rock salt cadmium sulfide (No. 225), input structure: Pmmn, No. 59 by GGA-PBEsol -> energy relative to the zinc blende structure 83.43 meV/atom